With r2SCAN+rVV10, we obtain for the reaction O-H* + Cu(acac)2 → O-Cu(acac)* + Hacac (first ligand exchange) on α-cristobalite SiO2(101) with 4.9 single silanols per nm² (1.63 nm² cell) (remark: this method missed its lab check on barriers) an activation barrier relative to the adsorbed state of 0.39 eV, a relative energy of the transition state (zero = separated reactants) of -1.04 eV, an energy barrier of the reverse surface reaction, from adsorbed products of 0.07 eV and a max(Ej − Ei) over all states i and later states j of the reaction path, including the desorbed state of 1.59 eV.
With rev-vdW-DF2//r2SCAN+rVV10, we obtain for the reaction PH2* → PH* + H* (decomposition of an adsorbed fragment; the group's H moves to a surface Si atom that is two bonds from its site, and its P atom bonds to a surface Si atom that is two bonds from its site) at the two atoms of one dimer (Si-PH2 and Si-H) on otherwise clean Si(001)-2×1 with in-plane strain ε∥ = −3.0% (2.22 nm² cell) (remark: r2SCAN+rVV10 missed its lab check on barriers; a bare dimer is flat rather than buckled in some state) an activation barrier of 0.98 eV and a backward reaction barrier of 1.10 eV.
Calculations on the reaction CH3O3S* + H2O → MeSO3H + OH* at a full inhibitor layer of methanesulfonic acid (bound by MeSO3H + OH* → CH3SO3* + H2O; 4.2 per nm²) on amorphous HfO2 with 6.7 OH per nm² (1.19 nm² cell) with rev-vdW-DF2//r2SCAN+rVV10 (remark: r2SCAN+rVV10 missed its lab check on layers' densities and losses; a higher saddle may lie on the way; one patch of a glass that a learned potential made) yield an activation energy from the adsorbed state of 2.41 eV and a ΔETS (vs. separated reactants) of 1.60 eV.
Calculations on the reaction O-H* + HfCp2Me2 → O-Hf(C5H5)Me2* + CpH (HfCp2Me2 = bis(cyclopentadienyl)dimethylhafnium) on native oxide of tungsten, modeled as amorphous WO3 with 4.1 OH per nm² (1.46 nm² cell) with rev-vdW-DF2//r2SCAN+rVV10 (remark: r2SCAN+rVV10 missed its lab check on barriers; a higher saddle may lie on the way; an unconfirmed saddle; one patch of a glass that a learned potential made) yield an activation energy from the adsorbed state of 1.16 eV and a ΔETS (vs. separated reactants) of 0.33 eV.
With r2SCAN+rVV10, we obtain for the reaction TaCl5 → TaCl4* + Cl* on bare Ru(0001) (1.01 nm² cell) (remark: this method missed its lab check on barriers) an activation energy from the adsorbed state of 0.14 eV and a ΔETS (vs. separated reactants) of -3.95 eV.
Calculations on the reaction O-H* + Ti(NMe2)4 → O-Ti(NMe2)3* + HNMe2 (first ligand exchange) on hydroxylated (-111) surface of monoclinic ZrO2, bearing 4.5 bridging OH groups per square nanometre (1.33 nm² cell) with r2SCAN+rVV10 (remark: this method missed its lab check on barriers) yield an activation barrier relative to the adsorbed state of 0.19 eV, a relative energy of the transition state (zero = separated reactants) of -1.55 eV, an energy barrier of the reverse surface reaction, from adsorbed products of 0.23 eV and a max(Ej − Ei) over all states i and later states j of the reaction path, including the desorbed state of 0.19 eV.
Calculations on the reaction GeH2* → GeH* + H* (decomposition of an adsorbed fragment; the group's H moves to a surface Si atom that is two bonds from its site) bridging the two atoms of one dimer (Si and Si) on otherwise bare Si0.5Ge0.5(001)-2×1 surface, biaxially strained by −2.0% to match the in-plane lattice of Si (2.36 nm² cell) with RPBE//r2SCAN+rVV10 (remark: r2SCAN+rVV10 missed its lab check on barriers; one random arrangement of the alloy) yield an activation barrier of 0.76 eV and a backward reaction barrier of 0.90 eV.
Calculations on the etch step *WOF2 + *F → WOF3(g) (the W is an adatom, and takes F from the terrace) on W(110) + 8.0 F nm⁻² (terrace) (1.13 nm² cell) with rev-vdW-DF2//r2SCAN+rVV10 (remark: not checked against measurements; a higher saddle may lie on the way; the saddle may be that of another motion) yield an activation barrier of 0.58 eV and a transition-state energy relative to the adsorbed products of 0.69 eV.
With r2SCAN+rVV10, we obtain for the etch step HBr(g) → Br (held as an anion, near the surface but with no covalent bond to it) + H (on 1 O) (HBr splitting its H-Br bond, starting over Ga and O) on a-InGaZnO4 with 6.9 OH/nm² (1.16 nm² cell) (remark: not checked against measurements; no saddle was found; one patch of a glass that a learned potential made; the surface is metastable, as it has a lower form) an ETS − EIS of 0.00 eV.
With optB88-vdW//r2SCAN+rVV10, we obtain for the reaction O-H* + Ru(EtCp)2 → O-Ru(EtCp)* + EtCpH (Ru(EtCp)2 = bis(ethylcyclopentadienyl)ruthenium) on 4H-SiC(0001) surface with one OH group bonded to each topmost Si (0.98 nm² cell) (remark: r2SCAN+rVV10 missed its lab check on barriers; a higher saddle may lie on the way; crowded by its periodic images; on the hexagonally stacked one of this polytype's two terraces; the saddle covers only part of the step) an activation energy from the adsorbed state of 2.66 eV and a ΔETS (vs. separated reactants) of 1.63 eV.
With rev-vdW-DF2//r2SCAN+rVV10, we obtain for the reaction SiH2Cl2(g) → SiHCl2* + H* (dissociative adsorption) at the two atoms of one dimer (bare Si and bare Si) on clean Si(001)-(2×1) surface with one As substituted just below the reaction site (2.36 nm² cell) (remark: r2SCAN+rVV10 missed its lab check on barriers) an activation barrier relative to the adsorbed state of 0.29 eV, a relative energy of the transition state (zero = separated reactants) of -0.04 eV, a backward reaction barrier of 1.93 eV and an overall kinetic barrier (largest cumulative energy climb between any state and a later one) of 0.29 eV.
With r2SCAN+rVV10, we obtain for the reaction C6H6N* + H2O → aniline + OH* at a full inhibitor layer of aniline (bound by aniline → C6H6N* + ½ H2; 2.6 per nm²) on clean molybdenum (110) surface (1.54 nm² cell) (remark: this method missed its lab check on layers' densities and losses) an activation energy from the adsorbed state of 1.20 eV, a ΔETS (vs. separated reactants) of 0.91 eV, an energy of the adsorbed products relative to the separated reactants of 0.42 eV, an overall reaction energy, separated reactants to separated products of 2.07 eV, an overall energy change from isolated reactants to isolated products (with annealing of the surface) of 1.45 eV and a desorption energy of the gaseous by-product of 1.65 eV.